Compound  Symmetry  Case  Method  Remark  Isotropic ²⁷Al hyperfine coupling a [MHz]  Axial ²⁷Al hyperfine coupling b (A∥ = a + 2b) [MHz]
θ-Al₂O₃  -  substitutional hafnium on the aluminum site neighboring a vacant aluminum site (Hf_Al–Va_Al), charge +1, spin 3/2, on the Al site with 4 O at a mean 1.77 Å and the Al site with 4 O at a mean 1.77 Å, about Cs symmetry, nucleus: Al with 6 O at 1.87 to 2.00 Å, 1.89 Å from the atom with the most spin, mean of 2 alike  DD-PBE0 on HSE06 geometries  the ground state is unsure; the isotropic part lacks core polarization  -7.53  0.38
wurtzite AlN  P63mc  Sb on N's site, charge +1, spin 1/2, about C3v symmetry, nucleus: Al with 4 N at 1.88 to 1.90 Å, 3.56 Å from the atom with the most spin, mean of 6 alike  HSE06  the isotropic part lacks core polarization  -2.33  0.27